At the PBEsol level, IrLaSn₃ (I4mm) shows an average volume per atom of 25 Å³ per atom.
According to BLYP, a neutral Al vacancy in Ca2RhAl3 (R-3m) (24-atom cell) has a DOS within ~0.4 eV of EF of 0.548 states/eV per atom.
At the PET-MAD-S 1.6 (machine-learned potential) level, AlAu₂Ga₃Ti₂ (Fmmm) shows a heat of formation of -0.4 eV/atom.
According to r2SCAN, a substitutional Re impurity at the Nb site (ReNb) in Ba₃Nb₂O₉Sr (P3̄m1) (25% Re) has a length of lattice vector a of 5.948 Å, a unit-cell parameter c of 7.567 Å, a mean distance between the dopant and its 3 nearest neighbours of 1.893 Å and a ΔV_atom/V_atom of -1.371 %.
According to HSE06, a substitutional Mg impurity at the Zn site (MgZn) in sphalerite (SZn) (1 in 16) has a computed max. energy gap near EF of 3.430 eV and a computed HOMO-LUMO energy gap ΔEHL of 3.430 eV. In experiments on undoped SZn (sphalerite, F-43m), the band gap is 3.7 eV (0 K).
According to PBEsol, the (100) face of NiSiTa (Pnma) (6.2 Å film) has an E_vac − EF of 4.9 eV.
According to HSE03, the (11-20) surface of TiV2C2 (R-3m) (8.8 Å film) has a computed band gap of 0.0 eV.
According to r²SCAN+D3(BJ), Cu2Te (C2/m) has a length of lattice vector a of 7.776 Å, a cell length b of 3.892 Å and a unit-cell parameter c of 7.393 Å.
At the BEEF-vdW level, the (010) face of Pb₅STe₄ (C2/m) (6.7 Å film) (remark: doubtful: it includes the strain energy of another functional's geometry) shows a surface energy σ of 0.5 J m-2.
At the r2SCAN level, the (100) surface of SrAgGe3 (I4mm) (4.5 Å film) shows a mean distance to the closest neighbouring atom of 2.776 Å, a film thickness measured between the outermost atomic centers of 2.639 Å and a minimum atomic pair distance r_min of 2.599 Å.
At the rVV10 level, a substitutional Br impurity at the Cl site (BrCl) in ClH₂I₃Y₂ (P3m1) (1 in 4) shows a ΔE_sub of 0.4 eV.
According to SOGGA, the (110) face of Cs₂Pt₃Te₄ (Fmmm) (12.1 Å film) (remark: doubtful: it includes the strain energy of another functional's geometry) has a surface energy σ of 0.7 J m-2.
According to PBEsol, K2PtTeSe (C2/m) has a heat of formation of -0.8 eV/atom.
According to LDA, a neutral Te vacancy defect (VTe) (site 5 of 5) in a sheet of Ga₄In₂SeTe₅ (36-atom cell) has a computed max. energy gap near EF of 1.228 eV and a computed HOMO-LUMO energy gap ΔEHL of 1.228 eV.
According to LDA, V substituting for Pb in rock-salt PbTe (Fm-3m) (1 in 16) has a computed HOMO-LUMO energy gap ΔEHL of 0.023 eV.
At the rVV10 level, an ultrathin sheet of Ge₂STe (Pmc2₁) (4 layers) shows a computed direct band gap of 0.357 eV.
According to r2SCAN, Y6Co3Pd2AuC3 (C2/m) has a DOS within ~0.4 eV of EF of 0.457 states/eV per atom and a ΔE_mix vs. P4/mmm Y₂CoPdC and P4/mmm Y₂CoAuC of -1.355 meV atom⁻¹.
At the PBEsol level, andalusite-type Al₂GeO₅ shows a computed band gap of 3.7 eV.
At the HSE06 level, the (100) face of Cl₄IRb₅ (C2/m) (13.7 Å film) shows an electron affinity (EA) of 1.0 eV.
At the r2SCAN level, a substitutional Mg impurity at the Ag site (MgAg) in AgCa₂ (I4/mmm) (1 in 9) shows a DOS within ~0.4 eV of EF of 0.814 states/eV per atom.
At the HSE06 level, neutral antisite Al on the Cu sublattice (AlCu) (10-fold site) in Al₂Cu₉Y₃ (C2/m) (28-atom cell, from the pure elements) (remark: doubtful: it includes the strain energy of another functional's geometry) shows a defect formation enthalpy ΔHf of -0.5 eV.
According to PBEsol, CrGeMnV (F4̄3m) (remark: doubtful) has a magnetic moment per atom of 0.5 μB/atom.
According to PET-OMat-S (machine-learned potential), Ag substituting for Cd in CdHg3STe3 (Amm2) (1 in 4) has a ΔE_sub of 0.9 eV.
At the PBEsol level, Al₄ScW₂ (I4/mmm) shows a DOS within ~0.4 eV of EF of 0.467 states/eV per atom.